DFT results

ScSiO in P4/nmm by r2SCAN → net magnetic moment μ 0.0 μB/atom
Mg3ZnO4 in P-43m by r2SCAN → net magnetic moment μ 0.0 μB/atom
pyrite-type rhodium ditelluride by r2SCAN+rVV10 → net magnetic moment μ 0.0 μB/atom
WTiP₂ in Imm2 by r2SCAN → net magnetic moment μ 0.0 μB/atom